Calculations on the gas-phase dissociative electron attachment e⁻ + CoCp(C2H4)2 → Co(C2H4)2 + Cp⁻ with PBE0-D3(BJ)//ωB97X-D3(BJ) (remark: not checked against measurements; the double hybrid and the other functionals disagree) yield a 0 K thermochemical threshold energy of 0.92 eV.
With TASK on r²SCAN geometries, we obtain for Ge (Fd-3m) doped with 0.463 at.% substitutional Al (2.0×10²⁰ cm⁻³) (neutral dopants in a periodic supercell, undoped r2SCAN lattice parameters, without SOC, CBM taken at L) (remark: the same calculation in HSE06 missed its lab check; the band edge that is followed isn't the host's outermost in this method) a computed Δ(EC − EV) on doping for the host-like band edges of -0.005 eV.
Calculations on the gas-phase protolysis TiCpCl3 + HCOOH → Ti(HCOO)CpCl2 + HCl with PBE0-D3(BJ)//ωB97X-D3(BJ) (remark: the same calculation in ωB97M-V missed its lab check on transition metals' reaction enthalpies) yield a molar reaction enthalpy ΔrH at T = 298 K of 23.0 kJ/mol.
With r²SCAN on r²SCAN+rVV10 geometries, we obtain for a surface Ru atom (bonded to 6 Al and 4 Ru, and to C and O of the adsorbate; 0.1 Å above the adsorbate-free surface's top heavy atom) beside intact adsorbed HCOOH on pristine RuAl (110) facet (adsorbate coverage of 1.00 per nm²) (remark: at best metastable, as a reacted form is lower) a Q_Bader of Ru (ground state) of -1.19 e and a final-state partial charge on Ru from Bader analysis, including the charge of the core hole of -1.17 e.